DFT results

crystal	symmetry	case	method	remark	result
NiAl4Pb	P4/mmm	-	DFT (r2SCAN)	without LO-TO splitting	highest-frequency Γ mode without LO–TO splitting 333 cm^-1
Ti3Nb3C4Si2	P3m1	-	DFT (PBEsol)	without LO-TO splitting	highest-frequency Γ mode without LO–TO splitting 669 cm^-1
CaBi2O6	P-31m	-1% (0001) biaxial strain	hybrid DFT (HSE06)	-	calculated minimum direct band gap 3.291 eV; strain energy per atom 2.400 meV atom⁻¹; average in-plane stress (σ_xx + σ_yy)/2 (tensile > 0) -2.634 GPa
beta-Co2As2O7	C2/m	-	DFT (r2SCAN)	-	calculated bandgap energy 1.52 eV
Co4Cu5	I4/mmm	on the lattice of Co4Pt5	MACE-MPA-0 (machine-learned potential)	-	lowest ω_opt(Γ) (< 0 if imaginary) 76.27 cm^-1
Y2AlInI8	P-1	-	r2SCAN+SOC	doubtful: it includes the strain energy of another functional's geometry	formation energy referenced to the C2/m phases of YAlI4 and YInI4 2.579 meV atom⁻¹
ScTiP2	I41/amd	-	PET-OMAD-S (machine-learned potential)	without LO-TO splitting	highest-frequency Γ mode without LO–TO splitting 413 cm^-1
ZrAl2Ga	I4/mmm	-	PET-OMAD-S (machine-learned potential)	-	lowest ω_opt(Γ) (< 0 if imaginary) 86.94 cm^-1
Ni2Ru3	R-3m	using the Ni2Cu3 cell parameters	rev-vdW-DF2	-	electronic DOS in a window of about ±0.2 eV centered on the Fermi energy 1.247 states/eV per atom
PbGe	Imm2	-	DFT (r2SCAN)	-	volume 31.8 Å^3/atom
Ag5Al	P4/mmm	at a pressure of 6 GPa	HISS	-	calculated bandgap energy 0.00 eV
CaMg2NSb	P4/mmm	-	DFT (PBEsol)	-	Hill-averaged shear modulus G_H 58.05 GPa; modulus of elasticity (Hill average) 137.8 GPa; elastic tensor component C11 137.9 GPa; elastic tensor component C12 61.98 GPa; elastic tensor component C13 29.41 GPa; elastic tensor component C33 145.0 GPa